DFT results

HSE06 run on N_O in amorphous In-Zn oxide (In:Zn = 2:1), O site originally coordinated by four In atoms at 2.05, 2.10, 2.20 and 2.34 Å (remark: a learned potential made the glass; not checked against measurements, and a related check on crystals missed; a single hole may be bound too weakly; one site in one model) finished: E_c − ε(+/0) = -0.47 eV, E_c − ε(0/-) = -0.10 eV, ε(+/0) − E_v = 2.36 eV, ε(0/-) − E_v = 1.99 eV
binary-encounter-Bethe (BEB) theory on Hartree-Fock orbitals with an ωB97M-V threshold run on gaseous CuH(vtms), name: hydrido(vinyltrimethylsilane)copper (remark: not checked against measurements; its ionization threshold is unsure; Hartree-Fock's electronic state may differ from DFT's) finished: total electron-impact ionization cross section at 10 eV = 0.348 Å², total electron-impact ionization cross section at 12 eV = 0.783 Å², total electron-impact ionization cross section at 15 eV = 2.06 Å², total electron-impact ionization cross section at 20 eV = 5.79 Å², total electron-impact ionization cross section at 30 eV = 11.6 Å², total electron-impact ionization cross section at 50 eV = 16.9 Å²
rev-vdW-DF2 run on W(110) with adsorbed CHCHCHCHC (remark: this method missed its lab check) finished: formation energy (reference species: CH4(g), H2(g)) = 2.93 eV
transition-state theory on rev-vdW-DF2//r2SCAN+rVV10 run on clean Ru(0001), reaction [C2H3O2]* + RuCpEt(CO)2 → [C2H3O2]Ru(C5H5)Et(CO)* + CO (RuCpEt(CO)2 = dicarbonyl(cyclopentadienyl)(ethyl)ruthenium) at a full inhibitor layer of acetic acid (bound by AcOH → C2H3O2* + ½ H2; 7.6 per nm²), supercell area 1.57 nm², p_gas = 10 Pa (remark: not checked against measurements; a higher saddle may lie on the way; an unconfirmed saddle; with estimated vibrations) finished: lg(r_net / s⁻¹) per site, competing pathways excluded, T = 150 °C = -34.4, lg(r_net / s⁻¹) per site, competing pathways excluded, T = 250 °C = -28.5, lg(r_net / s⁻¹) per site, competing pathways excluded, T = 350 °C = -24.3
rev-vdW-DF2 run on coherent epitaxial Nb layer on clean c-TaN(100) (remark: the same calculation in r2SCAN+rVV10 missed its lab check on wetting; the program warned about an electronic state; depends on the slab's thickness, as the crystal is unstable; a soft, vacancy-free slab, unlike the real crystal; the slab's layers can slide, which moves energies by 0.2 eV) finished: monolayer binding energy per adatom, relative to atoms in vacuum, for the first ML (> 0 if bound) = 6.95 eV
r²SCAN run on aluminum nitride (AlN), B–Li complex (BAl–LiAl), lowest formation energy configuration for each q (remark: not checked against measurements) finished: min eig(P_ij), elastic dipole tensor, q = -1, E_F − E_VBM = 0 (positive for expansion) = -14.6 eV, middle principal elastic dipole moment at charge -1, Fermi level at VBM (sign convention: positive expands the crystal) = -5.7 eV, highest principal component of the elastic dipole tensor, P_max (charge state -1, Fermi level at the valence band maximum, positive for expansion of the host) = -2.3 eV
optB88-vdW//rev-vdW-DF2 run on CH3CH(CH3)NCHCHNC(CH2)CH3 adsorbed at the Ni-terminated (100) face of δ-Ni2Si, with axes b < a < c (remark: the same calculation in rev-vdW-DF2 missed its lab check) finished: chemisorption or physisorption energy (negative if bound) = -2.98 eV, formation energy E_f with respect to gaseous CH4, NH3 and H2 = 6.50 eV
ωB97M-V//ωB97X-D3(BJ) run on dissociative (e,2e) reaction of gas-phase SiCl2(NH2)2 leading to neutral SiCl(NH2)2 and the Cl⁺ ion (remark: not checked against measurements) finished: thermochemical threshold E_th(0 K) = 18.02 eV